Formula  Symmetry  Theory  Debye temperature from elastic constants [K]  expt.
Pb5S4Se  C2/m, monoclinic  GGA-PBEsol  225.6  -
Ti3Ag2NiGaAl2  Amm2  GGA-PBEsol  385.7  -
PdCuIn2  P4/mmm  GGA-PBEsol  211.7  -
CuAgGa2Se2Te2  P1, triclinic  GGA-PBEsol  223.3  -
GaTaO4  C2/m  GGA-PBEsol  444.8  -
LiNbO3-type MgSiO3  -  GGA-PBEsol  996.3  MgSiO3 (enstatite, Pbca): Debye temperature 719 K
Cs2CaI2Cl2  I4/mmm  vdW-DF3-opt2  121.7  -
Sr3AsClBr2  P4/mmm, tetragonal  LDA  249.2  -
TaTi3Si4  Pmm2  GGA-PBEsol  524.1  -
NbW2VC4  Cmm2, orthorhombic  GGA-PBEsol  631.3  -
ScBSe3  R-3c, rhombohedral  GGA-PBEsol  300.8  -
Zr2AgAl  P4/mmm, tetragonal  GGA-PBEsol  335.9  -
YTlGeCl6  P312, trigonal  GGA-PBEsol  137.6  -
PbSi4C2Ge3  Imm2, orthorhombic  GGA-PBEsol  375.8  -
Mn3CoB2  Fmm2, orthorhombic  SevenNet-0 (machine-learned potential)  554.5  -
CsAgTe  P-6m2, hexagonal  vdW-DF3-opt2  160.8  -
Sc2Ga2InN5  Immm  SevenNet-0 (machine-learned potential)  587.6  -
Cd4SnGeO8  C2/m, monoclinic  GGA-PBEsol  348.6  -
MgCdBe4Te6  P3m1, trigonal  GGA-PBEsol  249.7  -
Cs4I3F  Pm-3m, cubic  PET-OMAD-S (machine-learned potential)  104.6  -
PtPd2In  P4/mmm, tetragonal  GGA-PBEsol  274.6  -
SrZnOTe  P6_3mc, hexagonal  GGA-PBEsol  254.0  -
PbSn3Te2Se2  Cmmm, orthorhombic  GGA-PBEsol  218.8  -
Cd2HgZnS4  P3m1  AM05  218.9  -
Na4Br3F  Pm-3m, cubic  PET-MAD-S 1.6 (machine-learned potential)  248.4  -
Cu2ZnBr4  P-42m, tetragonal  GGA-PBEsol  177.8  -
NbRhAl2  P4/mmm  r²SCAN  492.2  -
KBeSb  P-6m2, hexagonal  GGA-PBEsol  291.0  -
TiMoN2  Pmmn, orthorhombic  GGA-PBEsol  834.1  -
VPd2Zn  P4/mmm, tetragonal  GGA-PBEsol  409.6  -
Ni4CdSb  C2/m, monoclinic  GGA-PBEsol  238.4  -
MoPt2Co  P4/mmm  HSE06  383.7  -